DFT results

r2SCAN+SOC predicts that the (11-20) surface of ScPt2Zn (space group P63/mmc) (10.6 Å film) has a density of states N(E) averaged over approximately EF ± 0.2 eV of 0.465 states/eV per atom.

r2SCAN predicts that the (100) surface of Mg4AgCu (space group I422) (9.7 Å film) (remark: doubtful) has a density of states N(E) averaged over approximately EF ± 0.2 eV of 0.386 states/eV per atom.

PBEsol gives the (001) Ti5CN4 surface (space group #139) (10.6 Å film) a density of states N(E) averaged over approximately EF ± 0.2 eV of 0.517 states/eV per atom.

r2SCAN gives the (110) AlCu4Y5 surface (space group #123) (7.3 Å film) a density of states N(E) averaged over approximately EF ± 0.2 eV of 0.781 states/eV per atom.

r2SCAN predicts that the (001) Pt4BaSi4 surface (space group #87) (6.9 Å film) has a density of states N(E) averaged over approximately EF ± 0.2 eV of 0.427 states/eV per atom.

HSE06 predicts that Pt6Ba2SiAs (space group #166) has a density of states N(E) averaged over approximately EF ± 0.2 eV of 0.335 states/eV per atom.

MGGAC gives the (11-20) NiPdCo3 surface (space group #160) (8.9 Å film) a density of states N(E) averaged over approximately EF ± 0.2 eV of 0.686 states/eV per atom, a near-EF spin polarization of -59.86 % and a maximum atom-resolved spin moment of 2.101 μ_B.

r2SCAN predicts that the (100) CuPd2Zr surface (space group #59) (6.8 Å film) has a density of states N(E) averaged over approximately EF ± 0.2 eV of 0.315 states/eV per atom.

r2SCAN gives the (101) SnGa6 surface (space group #125) (4.7 Å film) (remark: doubtful) a density of states N(E) averaged over approximately EF ± 0.2 eV of 0.297 states/eV per atom.

r2SCAN predicts that the (010) surface of Zr2CoGa (space group P21/m) (7.5 Å film) has a density of states N(E) averaged over approximately EF ± 0.2 eV of 0.879 states/eV per atom.

N12 predicts that the (11-20) Zr3YC2S2 surface (space group #156) (8.6 Å film) has a density of states N(E) averaged over approximately EF ± 0.2 eV of 0.442 states/eV per atom.

MS-PBEl predicts that the (001) surface of Sr2Au (space group Pnnm) (9.0 Å film) has a density of states N(E) averaged over approximately EF ± 0.2 eV of 0.706 states/eV per atom.

HSE06 gives the (110) Cu4Pt2La3 surface (space group #12) (7.9 Å film) a density of states N(E) averaged over approximately EF ± 0.2 eV of 0.398 states/eV per atom.

optB88-vdW gives the (010) IrCaSr2 surface (space group #62) (14.5 Å film) a density of states N(E) averaged over approximately EF ± 0.2 eV of 0.422 states/eV per atom.

PBEsol predicts that the (100) ZnPt2LaSi surface (space group #129) (8.4 Å film) has a density of states N(E) averaged over approximately EF ± 0.2 eV of 0.619 states/eV per atom.

r2SCAN predicts that Pt3Hf2Mg2 (space group #166) has a density of states N(E) averaged over approximately EF ± 0.2 eV of 0.371 states/eV per atom.

PBEsol predicts that CaLa2As2 (space group P4/mbm) has a density of states N(E) averaged over approximately EF ± 0.2 eV of 0.520 states/eV per atom, a G_VRH of 39.48 GPa, an isotropic Young's modulus in the Voigt–Reuss–Hill (VRH) scheme of 97.89 GPa, an elastic tensor component C11 of 109.0 GPa, an elastic tensor component C12 of 33.53 GPa and an elastic tensor component C13 of 39.60 GPa.

mBEEF predicts that the (100) InAg2Mg2 surface (space group #127) (3.8 Å film) (remark: doubtful) has a density of states N(E) averaged over approximately EF ± 0.2 eV of 0.461 states/eV per atom.

r2SCAN+SOC predicts that the (110) InZn2Mg3 surface (space group #123) (9.2 Å film) (remark: doubtful) has a density of states N(E) averaged over approximately EF ± 0.2 eV of 0.443 states/eV per atom.

r2SCAN+SOC gives the (100) AlGa2LaMg surface (space group #119) (8.6 Å film) a density of states N(E) averaged over approximately EF ± 0.2 eV of 0.534 states/eV per atom.

HSE06 gives PdPt2B (space group #63) a density of states N(E) averaged over approximately EF ± 0.2 eV of 0.328 states/eV per atom.

SOGGA gives the (010) Co3Fe2Mn surface (space group #65) (6.0 Å film) a density of states N(E) averaged over approximately EF ± 0.2 eV of 1.127 states/eV per atom, a near-EF spin polarization of -23.52 % and a maximum atom-resolved spin moment of 2.752 μ_B.

TM predicts that the (100) Pd6MnV2 surface (space group #12) (8.1 Å film) has a density of states N(E) averaged over approximately EF ± 0.2 eV of 0.874 states/eV per atom, a near-EF spin polarization of 22.55 % and a maximum atom-resolved spin moment of 3.817 μ_B.

r2SCAN+D3(BJ) gives the (10-10) Ta2Zr surface (space group #194) (9.6 Å film) a density of states N(E) averaged over approximately EF ± 0.2 eV of 1.254 states/eV per atom.

r2SCAN gives the (100) Pd2Co surface (space group #12) (4.8 Å film) a density of states N(E) averaged over approximately EF ± 0.2 eV of 0.791 states/eV per atom, a near-EF spin polarization of -61.34 % and a maximum atom-resolved spin moment of 2.256 μ_B.

PBEsol predicts that the (11-20) NiHfP surface (space group #194) (7.4 Å film) has a density of states N(E) averaged over approximately EF ± 0.2 eV of 0.658 states/eV per atom.

HSE06 gives Hg3Eu (space group #194) (remark: not the ground state) a density of states N(E) averaged over approximately EF ± 0.2 eV of 0.432 states/eV per atom, a near-EF spin polarization of 3.84 % and a maximum atom-resolved spin moment of 7.005 μ_B.

HSE12s gives PoSe3 (space group Im-3m) a density of states N(E) averaged over approximately EF ± 0.2 eV of 0.513 states/eV per atom and a Fermi-surface average of vF of 14.32 10⁵ m/s.

WC predicts that In3CuLa (space group #107) has a density of states N(E) averaged over approximately EF ± 0.2 eV of 0.335 states/eV per atom.

r2SCAN+D3(BJ) predicts that the (10-10) surface of Y3Sb2S (space group P-3m1) (14.4 Å film) (remark: doubtful) has a density of states N(E) averaged over approximately EF ± 0.2 eV of 0.419 states/eV per atom.

rMS-RPBEl gives the (001) PdPS surface (space group #198) (8.7 Å film) a density of states N(E) averaged over approximately EF ± 0.2 eV of 0.402 states/eV per atom.

HSE06 gives SrNiAl2 (space group R3m) a density of states N(E) averaged over approximately EF ± 0.2 eV of 0.506 states/eV per atom and a Fermi-surface average of vF of 5.402 10⁵ m/s.